Q: What does r2SCAN ΔSCF on r2SCAN+rVV10 geometries give for a C atom (in a molecule with no bond to the surface; bonded to 3 H and O; one of 3 alike) of intact adsorbed SiMe(OMe)3 on α-cristobalite SiO2(101) surface with 4.9 single silanol groups per nm² (coverage 0.61 per nm²) (remark: its lab check passed, but had no case like this)?
A: The C 1s core ionization energy (relative to the vacuum level of the surface with no adsorbate, calibrated using one experimental peak) is 292.58 eV.

Q: What does PBEsol ΔSCF on r2SCAN+rVV10 geometries give for a C atom (in C2H6AlO; bonded to 3 H and O) of the adsorbed product of the step O-AlMe2* + H2O2 → O-AlMe(OMe)* + H2O (earlier: AlMe3 monomer binds at O-H and loses Me as CH4) on (0001)-oriented α-Al2O3 with its surface hydroxylated to 15.3 bridging OH per nm² (coverage 0.73 per nm²) (remark: its lab check passed, but had no case like this; the product may have lower forms)?
A: The C 1s core ionization energy (relative to the vacuum level of the surface with no adsorbate, calibrated using one experimental peak) is 290.43 eV.